| Formula | System | Theory | Remark | E_pot − E_pot(slab at rest, projectile at ∞) [eV] |
|---|---|---|---|---|
| Si(100)-(2×1), with one F on each dimer atom | one impact of a neutral 50 eV Ar atom, incident at 55° from the normal, on a line that passes 1.84 Å from F 1.5 Å above the top and 1.23 Å from F 1.5 Å above the top, slab at 0 K, at the moment of the greatest force on the projectile | RPBE on r2SCAN geometries | not checked against measurements; one trajectory, not a mean | 12.53 |
| amorphous Al2O3 bearing F, in a rearranged configuration | one impact of a neutral 35 eV Ar atom, incident along the normal, on a line that passes 1.32 Å from F 0.7 Å above the top and 1.45 Å from Al 0.5 Å below the top, slab at 0 K, at the moment of the greatest force on the projectile | PBEsol on r2SCAN geometries | not checked against measurements; one trajectory, not a mean; a learned potential made the glass | 10.10 |
| clean TiN(100) surface | one impact of a neutral 25 eV O atom, incident along the normal, aimed at a point 0.1 Å from the highest Ti atom, on a line that passes 0.10 Å from Ti 0.2 Å below the top and 0.10 Å from N 2.2 Å below the top, slab at 0 K, at the moment of the greatest force on the projectile | r²SCAN | not checked against measurements; the pseudopotentials make the closest collision's repulsion too high; one trajectory, not a mean | 20.14 |
| bare Mo(110) surface | one impact of a neutral 25 eV Cl atom, incident along the normal, aimed at a point 0.1 Å from the highest Mo atom, on a line that passes 0.10 Å from Mo at the top and 1.47 Å from Mo 2.1 Å below the top, slab at 0 K, at the moment of the greatest force on the projectile | r2SCAN+rVV10 on r2SCAN geometries | not checked against measurements; one trajectory, not a mean | 18.28 |
| rearranged form of bare β-Si3N4(0001) | one impact of a neutral 25 eV Ne atom, incident along the normal, aimed at a point 0.1 Å from the highest Si atom, on a line that passes 0.10 Å from Si 0.6 Å below the top and 1.66 Å from N at the top, slab at 0 K, at the moment of the greatest force on the projectile | PBEsol on r2SCAN geometries | not checked against measurements; one trajectory, not a mean | 16.63 |
| amorphous SiO2 with 1.4 free OH per nm² | one impact of a neutral 5 eV F atom, incident along the normal, on a line that passes 0.34 Å from O 0.6 Å below the top and 1.46 Å from Si 1.2 Å below the top, slab at 0 K, at the moment of the greatest force on the projectile | RPBE on r2SCAN geometries | not checked against measurements; one trajectory, not a mean; a learned potential made the glass | 2.33 |
| bare W(110) surface | one impact of a neutral 5 eV Cl atom, incident along the normal, on a line that passes 0.87 Å from W at the top and 0.84 Å from W 2.1 Å below the top, slab at 0 K, at the moment of the greatest force on the projectile | RPBE on r2SCAN geometries | not checked against measurements; one trajectory, not a mean | 3.01 |
| bare Al(100) surface | one impact of a neutral 50 eV Ar atom, incident along the normal, aimed at a point 0.1 Å from the highest Al atom, on a line that passes 0.10 Å from Al at the top and 1.90 Å from Al 2.1 Å below the top, slab at 0 K, at the moment of the greatest force on the projectile | RPBE on r2SCAN geometries | not checked against measurements; one trajectory, not a mean | 21.63 |
| bare Ru(0001) surface | one impact of a neutral 35 eV Ar atom, incident along the normal, on a line that passes 0.77 Å from Ru at the top and 1.30 Å from Ru 2.0 Å below the top, slab at 0 K, at the moment of the greatest force on the projectile | PBEsol on r2SCAN geometries | not checked against measurements; one trajectory, not a mean | 20.00 |
| freestanding 1L h-BN | one impact of a neutral 5 eV O atom, incident along the normal, aimed at a point 0.1 Å from the highest B atom, on a line that passes 0.10 Å from B at the top and 1.38 Å from N at the top, slab at 0 K, at the moment of the greatest force on the projectile | PBEsol on r2SCAN geometries | not checked against measurements; one trajectory, not a mean | 2.44 |